Computed values

We ran r²SCAN on an O vacancy near the (11-20)-oriented 4H-SiC/SiO2 interface (at a depth of 4.7 Å in amorphous SiO2 from interface 2, 2-fold coordinated by Si) (remark: one site in one model; not converged with the cell's size; the same calculation in HSE06 missed its lab check) and found that its +2/0 CTL referenced to the 4H-SiC VBM is 0.33 eV.
When an O vacancy near the interface of Al2O3 on 4H-SiC(0001) (4.8 Å into the amorphous Al2O3 from interface 1, the Si face, (0001), of 4H-SiC against Al2O3, at a site bonded to 4 Al) is calculated with r²SCAN (remark: one site in one model; a metastable level in HSE06; the same calculation in HSE06 missed its lab check), the +1/0 CTL referenced to the 4H-SiC VBM is 1.12 eV.